formula  space group  functional  width of hyperbolic range [eV]  mean interband ε2 from 800 to 2500 nm
SnIn4MgSe8  R3m, rhombohedral  r2SCAN+rVV10  0.00  1.8